Calculated properties

3C-CSi (#216), Cd substituting for Si (CdSi), charge state +1, 3 unpaired electrons by DFT-PBEsol (remark: from a small supercell, whose images affect the defect strongly; sensitive to a small gap between the defect's levels) -> on-site force constant of Cd along the softest direction 12.4 eV/Å², Cd self-force constant in the principal direction of intermediate stiffness 12.7 eV/Å², Cd self-force constant along the stiffest principal axis 12.7 eV/Å²